At the r2SCAN+D3(BJ) level, AlInTe3 [P21/m] (+1.2% shear, axes [010] and [001]) shows a lowest optical phonon at the zone centre (negative if imaginary) of 20.19 cm⁻¹.
According to optB88-vdW, CaMgSe2 [P4/mmm] has a lowest optical phonon at the zone centre (negative if imaginary) of 75.90 cm⁻¹.